revTPSS run on Sc₄Zn₃Mg (R3̄m, #166), on the lattice of Sc4Zn3Al finished: electronic density of states near the Fermi level (within about 0.2 eV) = 0.916 states/eV per atom
DFT-HSE06 run on Cs₄HgP₂ (R3̄m, #166) finished: calculated direct gap Eg,dir = 1.645 eV